{"compound": "Sb2InGaS6", "space_group": "R3", "method": "DFT (LDA)", "remark": "doubtful: the cell and its end members may not have kept one structure", "ΔE_mix vs. R3c SbInS3 and R3c SbGaS3 [meV/atom]": 4.378}